First-principles data

According to RPBE against the same structure relaxed again, CoCeB4 (Pbam, #55) (compare: structure) has an energy in RPBE above the lower structure in its try's report of 60 meV per atom.
According to RPBE against the same structure relaxed again, bridgmanite (MgSiO3) (Pnma) (compare: structure) has an energy in RPBE above the lower structure in its try's report of 259 meV per atom.
At the RPBE against the same structure level, Mg2BaP2 (I4/mmm, #139) (compare: structure) shows an energy in RPBE above the lower structure in its try's report of 38 meV per atom.